Q: What does RPBE give for Ge on Ti's site in rock-salt TiC (Fm-3m) (remark: not checked against measurements)?
A: The diagonal component of the isotropic elastic dipole tensor, P11 = P22 = P33 (positive for lattice expansion) is 1.4 eV.

Q: What does HSE06 give for W_Si in β-SiC (lowest-energy structure taken separately for each charge) (remark: not checked against measurements)?
A: The principal value of the isotropic elastic dipole tensor, P, for q = 0 (positive = expansive) is 11.5 eV.

Q: What does PBEsol give for Pd on Pt's site in Pt (Fm-3m) (remark: this method missed its lab check)?
A: The diagonal component of the isotropic elastic dipole tensor, P11 = P22 = P33 (positive for lattice expansion) is -1.1 eV.

Q: What does r²SCAN give for Li_Ti in delta-TiN (remark: not checked against measurements)?
A: The diagonal component of the isotropic elastic dipole tensor, P11 = P22 = P33 (positive for lattice expansion) is -3.9 eV.

Task: estimate the DD-r2SCAN result for Os_i in diamond cubic Si (lowest-energy structure taken separately for each charge).
Answer: isotropic elastic dipole in charge state -1 with the Fermi level at the VBM (positive for lattice expansion) -0.9 eV

Q: What does r²SCAN give for W_Zr in rocksalt ZrN (remark: not checked against measurements)?
A: The diagonal component of the isotropic elastic dipole tensor, P11 = P22 = P33 (positive for lattice expansion) is -7.2 eV.

Q: What does r²SCAN give for In_Au in fcc Au (remark: the same calculation in PBEsol missed its lab check)?
A: The diagonal component of the isotropic elastic dipole tensor, P11 = P22 = P33 (positive for lattice expansion) is 2.9 eV.

Q: What does PBEsol give for Be on Ni's site in B2 NiAl (Pm-3m) (remark: not checked against measurements)?
A: The diagonal component of the isotropic elastic dipole tensor, P11 = P22 = P33 (positive for lattice expansion) is -0.1 eV.

Q: What does HSEsol give for Co_Mg in B1 MgO (lowest-energy structure taken separately for each charge) (remark: the supercell may bias an open shell's anisotropy; not checked against measurements)?
A: The principal value of the isotropic elastic dipole tensor, P, for q = 0 (positive = expansive) is 0.4 eV.

Task: estimate the RPBE result for In on Al's site in Al (Fm-3m) (remark: the same calculation in PBEsol missed its lab check).
Answer: diagonal component of the isotropic elastic dipole tensor, P11 = P22 = P33 (positive for lattice expansion) 5.2 eV

Q: What does r²SCAN give for S on Si's site in fluorite-type CoSi2 (Fm-3m) (remark: not checked against measurements)?
A: The diagonal component of the isotropic elastic dipole tensor, P11 = P22 = P33 (positive for lattice expansion) is 0.3 eV.

Task: estimate the PBEsol result for Cd_Nb in body-centered cubic Nb (remark: this method missed its lab check).
Answer: diagonal component of the isotropic elastic dipole tensor, P11 = P22 = P33 (positive for lattice expansion) 1.9 eV